Computed values

formula	symmetry	theory	remark	result
Ni5Si2	C2/c, #15	PBEsol	doubtful: it relaxed to a cell whose proportions differ from the given one's by over 8%	cell volume per atom 10.8 Å³/atom
InMg2SrGe	I4mm, #107	WC	-	density of states N(E) averaged over approximately EF ± 0.2 eV 0.270 states/eV per atom
Ag4SbBi	F-43m, #216	SevenNet-l3i5 (machine-learned potential)	without LO-TO splitting	maximum zone-center phonon frequency (no LO-TO splitting) 200 1/cm
NiPt4Co2Fe	P2/m, #10	vdW-DF2	-	density of states N(E) averaged over approximately EF ± 0.2 eV 1.195 states/eV per atom; electron spin polarization in an energy window around EF -50.74 %; maximum site-projected spin moment 2.751 Bohr magnetons
CrRh5	P4/mmm	r2SCAN	-	lattice constant a 2.669 Å; cell length c 11.27 Å; D_calc 11.72 g/cm^3; nearest-neighbor distance averaged over all atoms 2.617 Å; minimum distance from Cr to its nearest neighbors 2.565 Å; maximum first-shell Cr–neighbour separation r_max 2.669 Å
Pb5Ge3O8	Cm, #8	PBEsol	-	effective mass of electrons 0.40 m_e
Fe7Mn	Im-3m, #229	PBEsol	without LO-TO splitting	maximum zone-center phonon frequency (no LO-TO splitting) 340 1/cm
A-site-ordered Mn2NdBaO6	-	PBEsol+DMFT	-	largest long-lived d-shell local moment in the paramagnetic state 3.375 Bohr magnetons; maximum short-time (τ = 0) d-shell moment 3.556 Bohr magnetons